Calculated properties

When Ti2Cr (Cmcm) is calculated with DFT-r2SCAN (remark: without LO-TO splitting), the highest-frequency Γ mode without LO–TO splitting is 282 cm^-1. We ran DFT (LDA) on A15 Cr₃Ge (ε_biax = -3% in the (001) plane) (remark: without LO-TO splitting) and found that its highest-frequency Γ mode without LO–TO splitting is 384 cm^-1. When Sn3S2BrCl (Cm) is calculated with PET-OMat-S (machine-learned potential) (remark: without LO-TO splitting), the highest-frequency Γ mode without LO–TO splitting is 242 cm^-1. We ran DFT-r2SCAN on V₂Cu₃ (#139) (remark: without LO-TO splitting) and found that its highest-frequency Γ mode without LO–TO splitting is 272 cm^-1. When ordered Ta₀.₅Nb₀.₅S₁.₇₅Se₀.₂₅ (#156) is calculated with rVV10 (remark: without LO-TO splitting), the highest-frequency Γ mode without LO–TO splitting is 385 cm^-1. We ran HSE06+D3(BJ) on AgSbS₂ (silver antimony sulfide) (#62) (remark: without LO-TO splitting) and found that its highest-frequency Γ mode without LO–TO splitting is 360 cm^-1. When HfSn₄S₆Se₄ (#156) is calculated with PET-OMat-S+D3(BJ) (machine-learned potential) (remark: without LO-TO splitting), the highest-frequency Γ mode without LO–TO splitting is 346 cm^-1. When NaCa₂TaO₅ (#71) is calculated with DFT-PBEsol (remark: without LO-TO splitting), the highest-frequency Γ mode without LO–TO splitting is 743 cm^-1. When ordered Sc₀.₅In₀.₅N (#25) is calculated with DFT-PBEsol (remark: without LO-TO splitting), the highest-frequency Γ mode without LO–TO splitting is 600 cm^-1. We ran DFT-HSE06 on Ga₂AlAsSb₂ (#119) (remark: without LO-TO splitting) and found that its highest-frequency Γ mode without LO–TO splitting is 268 cm^-1. We ran HISS on PtAg₃ (#12) (remark: without LO-TO splitting) and found that its highest-frequency Γ mode without LO–TO splitting is 176 cm^-1. When β-hafnium molybdate ((001)-plane biaxial strain: +2%, cell clamped out of plane) is calculated with DFT-PBEsol (remark: without LO-TO splitting), the highest-frequency Γ mode without LO–TO splitting is 1003 cm^-1.